Simulation summary

hexafluorobutadiene adsorbed on amorphous SiO2 with 4.1 OH per nm² (coverage 0.69 per nm², intact) was studied in r²SCAN+rVV10 (remark: one small patch, and a learned potential made the glass; the surface is metastable, as it has a lower form), where its Bader charge on the adsorbate (net, positive for electron loss) equals -0.02 e and its adsorption-induced change in vacuum level, ΔE_vac equals 0.01 eV.

CO2 adsorbed on the Ru(0001) surface precovered with 9.8 × 10^14 O atoms/cm² (surface cell area 1.02 nm²) was studied in rev-vdW-DF2, where its Bader charge on the adsorbate (net) equals -0.01 e, its work-function difference between the surface with and without the adsorbate equals -0.04 eV and its highest harmonic wavenumber of the adsorbate equals 2338 1/cm.

MoO2Cl2 on bare TiO2 anatase (101) (coverage 0.86 × 10¹⁴ cm⁻², molecular state) was studied in r²SCAN+rVV10 (remark: partly dissociated, with a bond stretched by over 18%), where its Bader charge on the adsorbate (net, positive for electron loss) equals -0.12 e and its adsorption-induced change in vacuum level, ΔE_vac equals 0.55 eV.

ZnEt2 adsorbed on bare β-Si3N4(0001) (coverage 0.67 per nm², intact) was studied in r²SCAN+rVV10 (remark: the surface is metastable, as it has a lower form; at best metastable, as a reacted form is lower in r2SCAN+rVV10), where its Bader charge on the adsorbate (net, positive for electron loss) equals 0.05 e and its adsorption-induced change in vacuum level, ΔE_vac equals -0.79 eV.